First-principles data

bare W(110), surface W atom (bonded to H and 10 W; level with the adsorbate-free surface's top heavy atom; one of 6 alike) beside reacted GeH4 (split into GeH (on W) and 3 × H (on W)), coverage 0.88 per nm²
functional: r2SCAN ΔSCF on r2SCAN+rVV10 geometries
remark: its lab check passed, but had no case like this; other products may be lower
W 4f7/2 BE (vs. EF, one-point calibration to experiment): 31.20 eV
W 4f7/2 CLS relative to the substrate component: -0.19 eV
W 4f7/2 core-level shift excluding final-state screening, relative to the same line of the substrate: -0.01 eV
final-state component of the W 4f7/2 CLS (referenced to the substrate line): -0.18 eV